First-principles data

## vanadium trialuminide [I4/mmm], tI8 D0₂₂, shear loading on (001) toward [010], all other stresses relaxed
PBEsol results
remark: the same calculation in r2SCAN missed its lab check; in r2SCAN an instability sets in before the peak
τ_ideal (true shear stress, first peak): 17.5 GPa

## O site occupied by Cl in a stack of amorphous HfO2 between two TiN(001) contacts, within the amorphous HfO2 layer, d = 8.5 Å from the electrode's outermost plane, interface 1, 3 Hf neighbours, 8.6×10¹³ cm^-2
LAK results
remark: one site in one model
charge state adopted at the electrode's Fermi energy: 1 e
number of electrons the electrode gains from the defect, from Bader analysis: 0.47
Bader partial charge of Cl: -0.74 e

## the reaction Ir(CO)* → Ir* + CO* on Si-terminated IrSi(011) (axes b < a < c) precovered with 15.3 Si per nm², 1.57 nm² cell
rev-vdW-DF2 results
remark: this method missed its lab check on clean surfaces' barriers; the barrier may be far too high, as the path may not begin at the reactant's lowest pose; the surface itself rearranges; the layer is metastable; only an estimate, as no saddle converged
difference in gas-referenced transition-state energy between the covered and clean surfaces (covered − clean): -2.11 eV

## polar orthorhombic (Pca21) ZrO2, (011) film, ε_biax = +1%, homogeneous ferroelectric switching, layer-swapping path (polar to spacer, spacer to polar)
HSE06 on r2SCAN+rVV10 geometries results
remark: not checked against measurements
ferroelectric switching barrier: 43.6 meV per formula unit

## amorphous oxide with a metal composition of In:Ga:Zn = 1:2:1, O atom (bonded to 1 In, 1 Ga and 2 Zn; to 1 In, 1 Ga and 1 Zn without the defect; 3.98 Å from the defect) at interstitial H (charge +1; as a hydroxyl; nearest metals Ga at 2.5 Å, Ga at 2.5 Å, Zn at 2.9 Å, In at 3.0 Å and In at 3.9 Å)
LAK on r2SCAN geometries results
remark: such values missed their lab check; a learned potential made the glass
C_Q(¹⁷O): -1.93 MHz

## zincblende gallium arsenide, Ga-site Zn paired with an As-on-Ga antisite, charge -1, atom: Zn with 4 As at 2.43 to 2.46 Å, part of the defect
HSE06 ΔSCF on r2SCAN geometries results
remark: such values missed their lab check, which had only other elements; one k-point can split like atoms by about 0.3 eV
Zn 2p core-level binding energy shift relative to substitutional Zn on the Ga site in charge state -1: 0.09 eV

## an O vacancy with added NH near the interface of amorphous HfO2 on amorphous SiO2, 1.2 Å into the amorphous HfO2 from interface 1
HISS results
remark: one site in one model; a nearby site is lower; a lower state of another sort isn't counted; a lower structure may be missing; not checked against measurements
energy released on attaching a gas-phase NH radical with E_F midway between the VBM and CBM of amorphous HfO2: 4.61 eV

## HCl-mediated Cd–Se bond scission in the CdSe model cluster Cd(OH)(H2O)2-SeH in water, 3 extra explicit H2O, [preassociated etchant] = 1 M, via initial coordination of the entering group to the metal
ωB97M-V/SMD//B3LYP-D4 results
remark: this method missed its lab check; the change with temperature is unreliable; the metal has fewer neighbors than in many solids, so may react far more easily than its film; the metal may hold too few waters; ωB97M-V's barriers on metals are below measured ones
effective activation Gibbs energy at 80 °C (maximum rise above the lowest preceding minimum, reactants included): 47.3 kJ/mol
log10 of the Eyring rate constant per bond (s⁻¹) at 80 °C and 1 M preassociated etchant: 5.9

## wurtzite gallium nitride, Ga-site Tc, charge 0, atom: Ga with 4 N at 1.95 to 1.98 Å, 5.0 Å from the defect
r2SCAN ΔSCF results
remark: such values missed their lab check, which had only other elements
ΔE_B(Ga 2p) relative to the perfect crystal: 0.08 eV
Ga 2p initial-state CLS vs. defect-free bulk: 0.09 eV
final-state contribution to the Ga 2p core-level shift relative to the perfect crystal: -0.01 eV

## aqueous-phase rupture of the Ge–N linkage in GeF3-NH2, a molecular model of surface-oxidised germanium nitride, by H2O2 whose O–O bond stays unbroken, with 3 extra explicit water molecules and 1 M etchant, via an associative route
LC-ωPBE-D3(BJ)/SMD//B3LYP-D4 results
remark: this method missed its lab check
effective activation Gibbs energy at 25 °C (maximum rise above the lowest preceding minimum, reactants included): 86.8 kJ/mol
log10 of the Eyring rate constant per bond (s⁻¹) at 25 °C and 1 M etchant: -2.4

## amorphous ternary oxide containing indium and zinc in a mole ratio of 2 to 1, O atom (bonded to 1 In and 2 Zn; 1.79 Å from the defect) at interstitial H (charge -1; as a hydroxyl; nearest metals Zn at 2.5 Å, In at 2.6 Å, In at 2.6 Å, Zn at 2.7 Å and In at 2.9 Å)
r²SCAN results
remark: such values missed their lab check; a learned potential made the glass; it may ionize in a larger cell; metals trap two of the electrons, and in HSE06 such forms are almost never as stable as charge +1; includes a lasting rearrangement of the glass
C_Q(¹⁷O): 4.82 MHz
EFG asymmetry parameter η: 0.31

## β-Si3N4(0001):F,NH (6.0 and 6.0 nm⁻²), F atom (bonded to Hf; one of 4 alike) of intact adsorbed HfF4, coverage = 0.67/nm2
r2SCAN+rVV10 results
length of the F–Hf bond: 1.91 Å
Δz above the uppermost heavy atom of the adsorbate-free surface: 2.0 Å

## carbon [Fd-3m], substitutional O, net magnetization 1 μB (q = -1), 0 μB (q = -2)
DD-r2SCAN + one-dimensional multiphonon theory with HSE06 coupling results
remark: such values missed their lab check badly, and real capture can be far faster
electron-capture cross section of the -1 charge state at 300 K, direct multiphonon process: 5.5e-19 cm²

## InAl7N8 [Cm], interstitial Au, an ordered alloy
DD-RSH-CAM results
remark: a lower state may be missing; a charge may not be stable; a further charge may be stable; this method missed its lab check
most positive thermodynamically stable charge state: 4 e

## a free-standing (001) film of 6 cation layers cut from antipolar orthorhombic (Pbca) Hf0.5Zr0.5O2, indexed on a 10.0 × 5.2 × 5.1 Å cell, Hf and Zr in alternate planes, bare, doped with 1 Si for Hf per 53 Å² cell, dopants in the second cation layer
r2SCAN on r2SCAN+rVV10 geometries results
remark: the same calculation in r2SCAN+rVV10 missed its lab check
Si segregation energy relative to the slab centre (negative if favourable): -1.447 eV per Si

## the reaction 2 MoF6(g) + 4 (CH3)2NNH2(g) → Mo2N(s) + 4 CH3NCH2(g) + 3/2 N2(g) + 12 HF(g)
r2SCAN+rVV10//rev-vdW-DF2 results
remark: this method missed its lab check, putting depositions too far uphill
electronic contribution to the reaction energy: 4.90 eV
reaction Gibbs energy at 200 °C with all gaseous species at partial pressures of 1 bar: -4.08 eV
reaction Gibbs energy at 300 °C with all gaseous species at partial pressures of 1 bar: -5.76 eV
reaction Gibbs energy at 400 °C with all gaseous species at partial pressures of 1 bar: -7.46 eV